Simulation summary

Calculations on an O self-interstitial adjacent to a Ti-on-Hf substitution (Oᵢ–Ti(Hf)) in ferroelectric orthorhombic hafnia (charge +1, spin 1/2, about C1 symmetry, nucleus: O with 3 Hf at 2.06 to 2.14 Å, 2.59 Å from the atom with the most spin) with HSE (remark: this charge is never the stable one; the electron may be partly the host's own) yield a smallest-magnitude principal value of the ¹⁷O hyperfine tensor of -1.55 MHz, an oxygen-17 hyperfine interaction tensor eigenvalue with the middle absolute value of -1.64 MHz, a principal component of A(¹⁷O) with the largest absolute value of -12.7 MHz and a core-polarization contribution to the ¹⁷O isotropic hyperfine coupling constant of 2.84 MHz.

With HSE, we obtain for a Tc-on-Ge substitution (Tc(Ge)) in rutile germania [No. 136] (charge +1, spin 1, about C2h symmetry, nucleus: O with 1 Tc at 1.91 Å and 2 Ge at 1.91 to 1.95 Å, 1.91 Å from the atom with the most spin, mean of 2 alike) (remark: the ground state is unsure) a smallest-magnitude principal value of the ¹⁷O hyperfine tensor of -0.78 MHz, an oxygen-17 hyperfine interaction tensor eigenvalue with the middle absolute value of -2.13 MHz, a principal component of A(¹⁷O) with the largest absolute value of 4.26 MHz and a core-polarization contribution to the ¹⁷O isotropic hyperfine coupling constant of 1.70 MHz.

With HSE, we obtain for an Y-on-Al substitution adjacent to a C-on-O substitution (Y(Al)–C(O)) in sapphire (aluminum oxide) (charge -1, spin 1/2, about C1 symmetry, nucleus: O with 4 Al at 1.85 to 2.04 Å, 2.66 Å from the atom with the most spin) a smallest-magnitude principal value of the ¹⁷O hyperfine tensor of -14.8 MHz, an oxygen-17 hyperfine interaction tensor eigenvalue with the middle absolute value of -14.9 MHz, a principal component of A(¹⁷O) with the largest absolute value of -32.5 MHz and a core-polarization contribution to the ¹⁷O isotropic hyperfine coupling constant of 4.39 MHz.

Calculations on an O self-interstitial adjacent to a Ge-on-Zr substitution (Oᵢ–Ge(Zr)) in baddeleyite (zirconium dioxide) (charge +1, spin 1/2, about C1 symmetry, nucleus: O with 3 Zr at 2.05 to 2.15 Å, 2.98 Å from the atom with the most spin) with HSE yield a smallest-magnitude principal value of the ¹⁷O hyperfine tensor of -0.93 MHz, an oxygen-17 hyperfine interaction tensor eigenvalue with the middle absolute value of -1.27 MHz, a principal component of A(¹⁷O) with the largest absolute value of -18.3 MHz and a core-polarization contribution to the ¹⁷O isotropic hyperfine coupling constant of 4.56 MHz.

With HSE, we obtain for an O vacancy adjacent to a Mg-on-Hf substitution (V(O)–Mg(Hf)) in HfZrO₄ (HZO) [No. 7] (polar orthorhombic phase, Hf and Zr in alternate (001) planes, charge -1, spin 1/2, on the O site with 2 Hf and 1 Zr at a mean 2.11 Å, about C1 symmetry, nucleus: O with 1 Hf at 2.01 Å, 1 Zr at 2.10 Å and 1 Mg at 2.12 Å, 3.14 Å from the atom with the most spin) a smallest-magnitude principal value of the ¹⁷O hyperfine tensor of -19.1 MHz, an oxygen-17 hyperfine interaction tensor eigenvalue with the middle absolute value of -19.3 MHz, a principal component of A(¹⁷O) with the largest absolute value of -28.1 MHz and a core-polarization contribution to the ¹⁷O isotropic hyperfine coupling constant of 2.05 MHz.

Calculations on a F-on-O substitution adjacent to a B-on-Mg substitution (F(O)–B(Mg)) in MgO (magnesia) (charge -1, spin 1/2, about Cs symmetry, nucleus: O with 6 Mg at 2.09 to 2.13 Å, 3.02 Å from the atom with the most spin, mean of 2 alike) with HSE yield a smallest-magnitude principal value of the ¹⁷O hyperfine tensor of -14.0 MHz, an oxygen-17 hyperfine interaction tensor eigenvalue with the middle absolute value of -14.0 MHz, a principal component of A(¹⁷O) with the largest absolute value of -19.0 MHz and a core-polarization contribution to the ¹⁷O isotropic hyperfine coupling constant of 0.94 MHz.